r²SCAN+rVV10 gives BaPtAuBi2 (P21/m) a states at the Fermi level of 0.31 per eV per atom.